Task: estimate the HSE06//r2SCAN+rVV10 result for the removal of one surface atom as InF3(g) on bare InP(110) following fluorine adsorption, 8.2 × 10¹⁴ cm⁻² F added (cell area 1.47 nm²) (remark: not checked against measurements; a rebuilt layer, which a real surface needn't reach; an upper bound).
Answer: energy cost of removal at the easiest site found, with any ligands abstracted from the surface 3.28 eV

Task: estimate the RPBE//r2SCAN+rVV10 result for the removal of one surface atom as Cu(g) on Br-covered Cu(111) at a coverage of 4.6 Br atoms/nm², starting from the clean surface (cell area 0.66 nm²) (remark: not checked against measurements; an upper bound).
Answer: energy cost of removal at the easiest site found, with any ligands abstracted from the surface 3.34 eV

Task: estimate the rev-vdW-DF2//r2SCAN+rVV10 result for the removal of one surface atom as SiF4(g) on initially clean β-Si3N4(10-10) with 1.5 N/nm² replaced by F (3 F per N) (cell area 1.32 nm²) (remark: not checked against measurements; a rebuilt layer, which a real surface needn't reach; an upper bound).
Answer: energy cost of removal at the easiest site found, with any ligands abstracted from the surface 9.58 eV

Task: estimate the RPBE//r2SCAN+rVV10 result for the removal of one surface atom as MoCl(g) on initially bare Mo(100), after adsorbing 20.2 Cl per nm² (0.79 nm² cell) (remark: not checked against measurements; a rebuilt layer, which a real surface needn't reach; an upper bound; its electronic state is in doubt).
Answer: energy cost of removal at the easiest site found, with any ligands abstracted from the surface 3.30 eV

Task: estimate the RPBE//r2SCAN+rVV10 result for the removal of one surface atom as SnCl4(g) on pristine rutile SnO2(110) after adsorption of 7.0 HCl/nm² (cell area 1.29 nm²) (remark: not checked against measurements; a rebuilt layer, which a real surface needn't reach; an upper bound; sensitive to the slab's thickness).
Answer: energy cost of removal at the easiest site found, with any ligands abstracted from the surface 0.51 eV

Q: What does RPBE//r2SCAN+rVV10 give for the removal of one surface atom as Al(g) on F-covered Al(100) at a coverage of 0.8 F atoms/nm², starting from the clean surface (cell area 1.27 nm²) (remark: not checked against measurements; an upper bound)?
A: The energy cost of removal at the easiest site found, with any ligands abstracted from the surface is 3.39 eV.

Q: What does r2SCAN+rVV10 give for the removal of one surface atom as RuF3(g) on F/O/Ru(0001) coadsorption system (23.8 F/nm² added to 1/4 ML of hcp-site O in a 2×2 pattern) (cell area 1.01 nm²) (remark: not checked against measurements; a rebuilt layer, which a real surface needn't reach; an upper bound)?
A: The energy cost of removal at the easiest site found, with any ligands abstracted from the surface is 3.94 eV.

Task: estimate the r2SCAN+rVV10 result for the removal of one surface atom as NiBr2(g) on Br-adsorbed NiSi(010) (10.6 atoms/nm² on the bare surface, Pnma setting with b shortest) (cell area 1.13 nm²) (remark: not checked against measurements; a rebuilt layer, which a real surface needn't reach; an upper bound; the starting surface has a lower form).
Answer: energy cost of removal at the easiest site found, with any ligands abstracted from the surface 3.97 eV

Task: estimate the rev-vdW-DF2//r2SCAN+rVV10 result for the removal of one surface atom as SH(g) on monolayer MoS2, after adsorbing 5.7 H per nm² (1.40 nm² cell) (remark: not checked against measurements; an upper bound; this coverage is unstable against its neighbours, or a lower structure was missed).
Answer: energy cost of removal at the easiest site found, with any ligands abstracted from the surface 0.45 eV

Task: estimate the r2SCAN+rVV10 result for the removal of one surface atom as SiF2(g) on Si(100) slab with HF uptake of 5.1 molecules per square nanometre, built from the bare p(2×2) surface with buckled dimers (cell area 1.18 nm²) (remark: not checked against measurements; a rebuilt layer, which a real surface needn't reach; an upper bound).
Answer: energy cost of removal at the easiest site found, with any ligands abstracted from the surface 3.29 eV

Task: estimate the rev-vdW-DF2//r2SCAN+rVV10 result for the removal of one surface atom as HfCl4(g) on rearranged form of bare monoclinic HfO2(001), after adsorbing 11.4 HCl per nm² (1.05 nm² cell) (remark: not checked against measurements; a rebuilt layer, which a real surface needn't reach; an upper bound).
Answer: energy cost of removal at the easiest site found, with any ligands abstracted from the surface 2.05 eV

Q: What does rev-vdW-DF2//r2SCAN+rVV10 give for the removal of one surface atom as H2O(g) on surface formed by adsorbing HF on bare MgO(100) at an areal density of 5.7 nm⁻² (cell area 1.41 nm²) (remark: not checked against measurements; a rebuilt layer, which a real surface needn't reach; an upper bound)?
A: The energy cost of removal at the easiest site found, with any ligands abstracted from the surface is 3.45 eV.

Task: estimate the rev-vdW-DF2//r2SCAN+rVV10 result for the removal of one surface atom as AlF3(g) on hydroxylated α-Al2O3(0001) with 15.3 bridging OH/nm², after adsorption of 2.9 HF/nm² (cell area 1.37 nm²) (remark: not checked against measurements; a rebuilt layer, which a real surface needn't reach; an upper bound).
Answer: energy cost of removal at the easiest site found, with any ligands abstracted from the surface 7.01 eV

Q: What does r2SCAN+rVV10 give for the removal of one surface atom as RuCl(g) on initially clean (110) surface of RuO2 after 0.9 O per nm² have each been replaced by 2 Cl (cell area 1.18 nm²) (remark: not checked against measurements; an upper bound; r2SCAN+rVV10's magnetism here may be an artefact)?
A: The energy cost of removal at the easiest site found, with any ligands abstracted from the surface is 7.95 eV.

Task: estimate the HSE06//r2SCAN+rVV10 result for the removal of one surface atom as GaCl3(g) on structurally rearranged OH-functionalized amorphous InGaZnO4 surface following OH-to-Cl ligand exchange at 6.9 nm⁻² (cell area 1.16 nm²) (remark: not checked against measurements; a rebuilt layer, which a real surface needn't reach; an upper bound; one patch of a glass that a learned potential made).
Answer: energy cost of removal at the easiest site found, with any ligands abstracted from the surface 2.98 eV

Q: What does rev-vdW-DF2//r2SCAN+rVV10 give for the removal of one surface atom as AlCl3(g) on AlN(10-10), with one OH on each top Al and one H on each top N, after replacing 4.3 OH per nm² by Cl (0.93 nm² cell) (remark: not checked against measurements; an upper bound; the starting surface has a lower form)?
A: The energy cost of removal at the easiest site found, with any ligands abstracted from the surface is 6.31 eV.